{"formula": "Ti2NbNi", "sg": "P4/mmm", "xc": "HISS", "remark": "doubtful: it relaxed to a cell whose proportions differ from the given one's by over 8%; without LO-TO splitting", "highest zone-center phonon frequency [cm⁻¹]": 305}
{"formula": "SnGe2STe2", "sg": "P3m1", "case": "at 1 GPa", "xc": "r²SCAN", "change in volume [%]": -3.153}
{"formula": "Cu2GaBS4", "sg": "I-4", "xc": "r2SCAN+D4", "remark": "without LO-TO splitting", "highest zone-center phonon frequency [cm⁻¹]": 607}
{"formula": "NbCo2Zn", "sg": "Fm-3m", "case": "-1.2% biaxial strain in the (001) plane", "xc": "GGA-PBEsol", "net magnetic moment [μB per atom]": 0.22}
{"formula": "Ga2BN2P", "sg": "Imm2", "case": "+2% uniaxial strain along [001]", "xc": "N12", "volume [Å³ per atom]": 11.4}
{"formula": "BaPt3", "sg": "R-3m", "xc": "r²SCAN", "remark": "doubtful", "mean Fermi velocity [10⁵ m/s]": 6.012}
{"formula": "CuRhPt4Al6", "sg": "I4/mmm", "xc": "revTPSS", "remark": "doubtful: it includes the strain energy of another functional's geometry", "formation energy [eV per atom]": -0.81}
{"formula": "B5PAsSb3", "sg": "R3m", "case": "-0.75% biaxial strain in the (10-10) plane", "xc": "GGA-PBEsol", "remark": "without LO-TO splitting", "highest zone-center phonon frequency [cm⁻¹]": 766}
{"formula": "TiSiO4", "sg": "I-4", "xc": "HSE06+BSE", "binding energy of the lowest direct exciton [eV]": 2.287, "energy of the lowest bright exciton [eV]": 4.101, "refractive index at 589 nm with excitons": 1.689}
{"formula": "PdPt5Fe2", "sg": "I4/mmm", "xc": "BEEF-vdW", "remark": "not the ground state", "net magnetic moment [μB per atom]": 1.11}
{"formula": "RbLiCdO2", "sg": "C2/m", "case": "+1% biaxial strain in the (001) plane", "xc": "r²SCAN", "longest distance from Li to its first shell of neighbours [Å]": 2.105, "strain normal to the (001) plane [%]": -0.844}
{"formula": "YBS3", "sg": "C2/m", "xc": "PET-OMAD-S (machine-learned potential)", "lowest optical phonon at the zone centre (negative if imaginary) [cm⁻¹]": 108.4}
{"formula": "B8 barium oxide", "case": "-2.4% uniaxial strain along [1-100]", "xc": "WC", "lowest optical phonon at the zone centre (negative if imaginary) [cm⁻¹]": 85.16}
{"formula": "Mg5CdS2Se2Te2", "sg": "P1", "xc": "GGA-PBEsol", "bulk modulus [GPa]": 47}
{"formula": "Ti2NbV2Fe", "sg": "C2/m", "case": "-1.5% biaxial strain in the (100) plane", "xc": "HSE", "theoretical band gap [eV]": 0.00}
{"formula": "BaCaOTe", "sg": "P63mc", "xc": "LC-ωPBE", "remark": "without LO-TO splitting", "highest zone-center phonon frequency [cm⁻¹]": 562}